Simulation summary

[SOGGA11] W4Nb3 (#160): calculated band gap = 0.00 eV
[EV93] Y2TeSeF2 (C2/m): calculated band gap = 1.14 eV
[PBE0] ScGaBi2S6 (Pm): calculated band gap = 2.44 eV
[DFT-HSE06] WIn2AsO8 (#65), constrained to the WIn2SbO8 lattice: calculated band gap = 0.00 eV
[DFT-HSE06] KAg3ZrSe4 (#215), under uniaxial strain of -0.8% in the [110] direction: calculated band gap = 2.09 eV
[QSGW] SnGe4Si (#44), under 3 GPa: calculated band gap = 0.87 eV
[DFT (LDA)] Rb3Cr3Se2S4 (#1): calculated band gap = 0.86 eV
[SCAN] CsScS2 (#164): calculated band gap = 2.13 eV